DFT results

formula & symmetry & case & method & remark & result \\
\hline
anti-CdI2-type Ti2O & - & - & vdW-DF-cx & - & DOS within ~0.4 eV of E_F 0.416 states/eV per atom \\
TiPtS4 & P-3m1 & N substituting for S (next to 3 Ti), 1 in 16 & vdW-DF2 & - & DOS within ~0.4 eV of E_F 0.166 states/eV per atom \\
Hf6CrSn2 & P-62m & - & OFR2 & - & DOS within ~0.4 eV of E_F 0.855 states/eV per atom \\
Hf2TiSe3Te3 & P3m1 & substitutional arsenic on the tellurium site (site 3 of 3), 1 of 12 replaced & r2SCAN & - & DOS within ~0.4 eV of E_F 0.202 states/eV per atom \\
U2AsN2 & P-3m1 & Si substituting for As, 16.7% Si & mBEEF & - & DOS within ~0.4 eV of E_F 1.403 states/eV per atom; near-E_F spin polarization 91.85 %; total magnetization of the cell 17 Bohr magnetons; highest spin magnetic moment among all atomic sites 1.557 Bohr magnetons \\
MgIr2In & Fm-3m & substitutional calcium on the magnesium site, 1 of 8 replaced & OFR2 & - & DOS within ~0.4 eV of E_F 0.373 states/eV per atom \\
Mg6ZnAl & C2/m & substitutional lithium on the zinc site, 1 of 4 replaced & r2SCAN & - & DOS within ~0.4 eV of E_F 0.353 states/eV per atom \\
IrCu7 & Fm-3m & neutral Cu-on-Ir antisite, 32-atom cell & HSE06 & - & DOS within ~0.4 eV of E_F 0.262 states/eV per atom \\
Hf2Zr2NbN5 & I4mm & P substituting for N (next to 4 Hf and 2 Zr), 1 in 25 & r2SCAN+D3(BJ) & - & DOS within ~0.4 eV of E_F 0.302 states/eV per atom \\
Zr6C2N3O & C2/m & - & r2SCAN & - & DOS within ~0.4 eV of E_F 0.261 states/eV per atom; Voigt–Reuss–Hill shear modulus 155.9 GPa; isotropic Young's modulus in the Voigt–Reuss–Hill (VRH) scheme 383.6 GPa; energy relative to the composition-weighted average of Zr6C5O and Zr6N5O in their C2/m forms -39.34 meV/atom; Poisson's ratio (Voigt–Reuss–Hill average) 0.231; aggregate compressional wave velocity V_P 7.971 km s⁻¹ \\
Sr3Ni4Ge4 & I-43m & - & BEEF-vdW & - & DOS within ~0.4 eV of E_F 0.622 states/eV per atom \\
TiNiSi & P-62m & neutral vacancy on the nickel sublattice, 27-atom host supercell & r2SCAN & - & DOS within ~0.4 eV of E_F 0.628 states/eV per atom \\
Ta4AlC3 MAX phase & - & substitutional germanium on the carbon site (site 1 of 2), dopant: Ge, 4.17% & HISS & - & DOS within ~0.4 eV of E_F 0.265 states/eV per atom \\
Nb2Rh3Ni3 & Pmmm & neutral Rh-on-Ni antisite (next to 4 Nb, 4 Ni and 4 Rh), 32-atom cell & r2SCAN+rVV10 & - & DOS within ~0.4 eV of E_F 0.612 states/eV per atom \\
NbIr7 & Fm-3m & neutral Ir vacancy (next to 12 Ir), 32-atom cell & PBEsol & - & DOS within ~0.4 eV of E_F 0.758 states/eV per atom \\
PtPdAgGa & P4mm & substitutional lead on the gallium site, 1 of 8 replaced & r2SCAN+SOC & - & DOS within ~0.4 eV of E_F 0.275 states/eV per atom \\
WC-type VN & - & - & PBEsol & - & DOS within ~0.4 eV of E_F 0.239 states/eV per atom \\
K4PtP2 & R-3m & substitutional strontium on the potassium site (6-fold site), 1 of 16 replaced & SG4 & doubtful: a missing or small moment may come from starting with too little spin, or none & DOS within ~0.4 eV of E_F 0.625 states/eV per atom \\
U3Fe2NiAl3 & P-62m & - & r2SCAN & doubtful & DOS within ~0.4 eV of E_F 1.128 states/eV per atom; near-E_F spin polarization 49.79 %; highest spin magnetic moment among all atomic sites 2.072 Bohr magnetons \\
Al2C & P63/mmc & neutral vacancy on the carbon sublattice, 54-atom host supercell & PBEsol & - & DOS within ~0.4 eV of E_F 0.160 states/eV per atom \\
SnSi3 & C2/m & neutral Sn-on-Si antisite (site 2 of 3), 32-atom cell & PBEsol & - & DOS within ~0.4 eV of E_F 0.197 states/eV per atom \\
In4Al2N5As & Cm & neutral As-on-In antisite (site 3 of 4), 36-atom cell & LDA & - & DOS within ~0.4 eV of E_F 0.104 states/eV per atom \\
BaMgPt2Zn & I-4m2 & neutral vacancy on the zinc sublattice, 25-atom host supercell & HSE06 & - & DOS within ~0.4 eV of E_F 0.280 states/eV per atom \\
Ta8NiB6 & C2/m & pair in the far arrangement & TM & - & DOS within ~0.4 eV of E_F 0.418 states/eV per atom \\
Mg2NiAg & P4/mmm & neutral vacancy on the nickel sublattice, 32-atom host supercell & LDA & - & DOS within ~0.4 eV of E_F 0.407 states/eV per atom \\
La7Zr & Fm-3m & substitutional lutetium on the lanthanum site (next to 12 La), 1 of 28 replaced & HSE06 & - & DOS within ~0.4 eV of E_F 1.257 states/eV per atom \\
Pd6SnTe2 & Cm & Ga substituting for Sn, 1 in 4 & r2SCAN+SOC & - & DOS within ~0.4 eV of E_F 0.418 states/eV per atom \\
YRu2Ge2 & I4/mmm & - & r2SCAN+SOC & - & DOS within ~0.4 eV of E_F 0.491 states/eV per atom \\
CaAg5In & I-4m2 & neutral He interstitial, 28-atom cell & r2SCAN & - & DOS within ~0.4 eV of E_F 0.346 states/eV per atom \\
AgCu2I4 & C2 & - & r2SCAN & - & DOS within ~0.4 eV of E_F 0.772 states/eV per atom \\
Ti3GaC & Cmcm & - & HISS & - & DOS within ~0.4 eV of E_F 0.427 states/eV per atom \\
MnFe7B8 & Cm & - & r2SCAN & - & DOS within ~0.4 eV of E_F 0.568 states/eV per atom; near-E_F spin polarization -30.99 %; highest spin magnetic moment among all atomic sites 2.158 Bohr magnetons \\